According to r2SCAN, Ti2IrPd in P4/mmm, #123 has an intraband plasma frequency of 4.66 eV, an RMS Fermi velocity of 3.87 ×10⁵ m/s, a product of resistivity and mean free path of 9.57 ×10⁻¹⁶ Ω m², a lowest Drude plasma frequency of 4.61 eV, a maximum Drude plasma frequency of 4.78 eV and a ρ × λ (best axis) of 9.17 ×10⁻¹⁶ Ω m².